When rock-salt Zn₀.₆₇Mg₀.₃₃O with 4.17% Sn substitution and 4.17% compensating cation vacancies (both per cation site) (zero stress, one Zn₂₈Mg₁₆Sn₂O₄₈ special quasirandom structure (SQS)) is calculated with r2SCAN+rVV10, the average Bader charge per Zn atom is 1.32 e, the average Bader charge per Mg atom is 1.75 e, the average Bader charge per Sn atom is 2.51 e and the average Bader charge per O atom is -1.46 e.

We ran r2SCAN meta-GGA on vacancy-mediated migration of Pt in ZrC (space group Fm-3m) (on the C sublattice, in a pair with one C vacancy) (remark: not checked against measurements) and found that its binding energy of the solute–vacancy pair (positive values mean binding) is 0.21 eV.

When polar orthorhombic (Pca21) HfO2 with Mg on 6.25% of the cation sites and W on 6.25% of the cation sites (stress-free, one quasi-random Hf28Mg2W2O64 cell) is calculated with HSE06 hybrid DFT (remark: not checked against measurements), the Hill bulk modulus, BH is 188 GPa and the Hill average of the shear modulus, μH is 106 GPa.

We ran LAK with a full core hole on r2SCAN geometries on the mean spectrum of 8 random O atoms in a-In–Ga–Zn–O with cation ratio In:Ga:Zn = 2:1:1 (quenched structure 8, no defects, broadening of 1 eV, energy axis shifted so the ZnO peak matches experiment) (remark: not checked against measurements; a learned potential made the glass) and found that its height of the only peak in the O K-edge absorption cross-section is 1.03 Mb.

We ran r2SCAN+rVV10//rev-vdW-DF2 on gaseous Hf2(C6H15NSi)2(NMe2)4 in the saturated vapor over solid Hf2(C6H15NSi)2(NMe2)4 (C6H15NSi has SMILES CC[Si]([N-2])(CC)CC) (molecular solid, space group: P21/c, formula units per primitive cell: 2, packing: hypothetical, from the Ti analog) (remark: the same calculation in rev-vdW-DF2 missed its lab check on differences between like compounds; melting and decomposition are ignored) and found that its amount fraction at the temperature at which the equilibrium vapour pressure is 1 Torr is 1.

We ran HSE06 on r2SCAN geometries on an O atom (bonded to 2 Ga and 1 Zn; 3.70 Å from the defect) at interstitial H (charge -1; as a hydroxyl; nearest metals Ga at 2.2 Å, Ga at 2.2 Å, Zn at 2.4 Å, Ga at 2.9 Å and Ga at 3.1 Å) in amorphous Ga-Zn oxide (Ga:Zn = 2:1) (remark: such values missed their lab check; a learned potential made the glass; metals trap two of the electrons) and found that its ¹⁷O NMR quadrupolar coupling parameter C_Q is 5.36 MHz.

We ran transition-state theory with Eckart tunneling on PBE0-D3(BJ)//ωB97X-D3(BJ) on the gas-phase ligand-exchange reaction TaH₃Cl₂ + SiH₄ → TaH₄Cl + SiH₃Cl (remark: not checked against measurements) and found that its log10 of the high-pressure-limit rate constant (cm³ molecule⁻¹ s⁻¹) at 100 °C is -25.8, its log10 of the high-pressure-limit rate constant (cm³ molecule⁻¹ s⁻¹) at 200 °C is -22.3, its log10 of the high-pressure-limit rate constant (cm³ molecule⁻¹ s⁻¹) at 300 °C is -20.6 and its log10 of the high-pressure-limit rate constant (cm³ molecule⁻¹ s⁻¹) at 400 °C is -19.6.

We ran HSE06 on r2SCAN geometries on an O atom (bonded to 3 In and 1 Ga at 1.87 to 2.39 Å) in amorphous In-Ga-O with In:Ga = 2:1 (pristine structure from quench run 5) (remark: such values missed their lab check; a learned potential made the glass) and found that its ¹⁷O NMR quadrupolar coupling parameter C_Q is 2.32 MHz.